| crystal | symmetry | system | theory | remark | result |
|---|---|---|---|---|---|
| monoclinic ZrO2 | P21/c | C on O's site next to N on O's site, charge 0, spin 1/2, on the O site with 4 Zr at a mean 2.21 Å and the O site with 3 Zr at a mean 2.09 Å, about C1 symmetry, nucleus: Zr with 5 O at 2.05 to 2.20 Å, 1 N at 2.11 Å and 1 C at 2.17 Å, 2.11 Å from the atom with the most spin | hybrid DFT (HSE06) | this charge is never the stable one; the sign means little, as η is near 1 | CQ(⁹¹Zr) -27.2 MHz; EFG asymmetry parameter η 1 |
| monoclinic hafnium dioxide | P2₁/c | Zr(Hf)-Ta(Hf) pair, charge 0, spin 1/2, about C1 symmetry, nucleus: Zr with 7 O at 2.04 to 2.28 Å, part of the defect, 3.4 Å from the atom with the most spin | PBEsol on HSE06 geometries | not checked against measurements | CQ(⁹¹Zr) -19.1 MHz |
| ordered Hf₀.₅Zr₀.₅O₂ | Pc | Au(Hf), polar orthorhombic phase, Hf and Zr in alternate (001) planes, charge 0, spin 1/2, about C1 symmetry, nucleus: Zr with 7 O at 2.02 to 2.26 Å, 2.13 Å from the atom with the most spin | PBEsol on HSE06 geometries | not checked against measurements | CQ(⁹¹Zr) -31.7 MHz |
| C-type yttrium(III) oxide | - | V(Y)-Zr(Y) pair, charge -1, spin 1/2, on the Y site with 6 O at a mean 2.28 Å and the Y site with 6 O at a mean 2.28 Å, about C1 symmetry, nucleus: Zr with 6 O at 1.98 to 2.28 Å, part of the defect, 5.71 Å from the atom with the most spin | r2SCAN on HSE06 geometries | this charge is never the stable one | CQ(⁹¹Zr) -33.7 MHz; Voronoi spin population of the atom 0.000 electrons |